Calculated properties

Task: estimate the DFT (PBEsol) result for intermetallic Pt₆Ag₂Zn (Fmmm, no. 69).
Answer: atomic volume 15.1 A^3/atom

Task: estimate the HSEsol result for PdAu5Zn4 (Cmmm).
Answer: mean density of states in a window of roughly ±0.2 eV centred on EF 0.239 states/eV per atom

Experimentally, unstrained SiC (6H, P63mc) has an electron mass of 0.61 m_e.
Q: What does DFT (PBEsol) give for 6H-SiC (+3.6% shear, axes [112̄0] and [11̄00]) (remark: doubtful: the result may have an error that comes from the set-up or the analysis)?
A: The conduction-band effective mass is 0.41 m0.

Task: estimate the DFT (PBEsol) result for strontium titanium ruthenium oxide (Sr₂TiRuO₆) (Fm3̄m, no. 225).
Answer: atomic volume 11.8 A^3/atom

Q: What does r²SCAN+D3(BJ) give for TiW3S4Se4 (P3m1)?
A: The atomic volume is 19.5 A^3/atom.

Q: What does HSE12 give for barium lutetium ruthenium oxide (Ba₂LuRuO₆) (Fm3̄m, no. 225) (R3̄ before relaxation) (remark: not the ground state)?
A: The calculated bandgap energy is 2.66 eV.

Task: estimate the hybrid DFT (HSE06) result for Ir2As3N (P21).
Answer: calculated bandgap energy 0.91 eV

Task: estimate the r²SCAN+rVV10 result for FeNiB2 (Amm2) (remark: doubtful: it includes the strain energy of another functional's geometry).
Answer: ΔEf -0.27 eV atom⁻¹

Task: estimate the DFT (r2SCAN) result for intermetallic NbCu₂ (P6/mmm, no. 191).
Answer: elastic constant C13 96.06 GPa, elastic constant C33 375.4 GPa, elastic constant C44 61.87 GPa, Poisson's ratio (Hill) 0.290, longitudinal wave velocity of the polycrystalline aggregate 5.766 km/s and aggregate shear-wave velocity VS 3.137 km/s

Task: estimate the DFT (PBEsol) result for CdHg3S4 (P-43m).
Answer: longitudinal wave velocity of the polycrystalline aggregate 3.447 km/s, aggregate shear-wave velocity VS 1.525 km/s and Debye temperature derived from elastic moduli 174.5 K

Q: What does PET-OMat-S (machine-learned potential) give for barium palladium sulfide (BaPd₂S₄) (P2₁/m, no. 11)?
A: The atomic volume is 23.0 A^3/atom.

Task: estimate the PET-OMat-S (machine-learned potential) result for intermetallic Mo₅W₄ (P3̄m1, no. 164).
Answer: G_VRH 130.4 GPa, E_VRH 336.9 GPa, elastic constant C11 438.1 GPa, elastic constant C12 179.6 GPa, elastic constant C13 190.2 GPa and elastic constant C33 429.6 GPa

Task: estimate the MACE-MPA-0 (machine-learned potential) result for In₆N₄PAs (P3m1, no. 156).
Answer: atomic volume 19.4 A^3/atom

Q: What does DFT (PBEsol) give for GdOH (R3̄m, no. 166)?
A: The directionally averaged hole effective mass (harmonic mean) is 0.790 m0 and the maximum local spin moment is 6.776 Bohr magnetons.

Task: estimate the hybrid DFT (HSE06) result for La₄PTe₂S (P2/m, no. 10).
Answer: Debye temperature derived from elastic moduli 270.0 K

Task: estimate the DFT (LDA) result for silver gold sulfide (AgAuS₂) (C2/m, no. 12) ((010)-plane biaxial strain: +1.5%).
Answer: mean density of states in a window of roughly ±0.2 eV centred on EF 0.119 states/eV per atom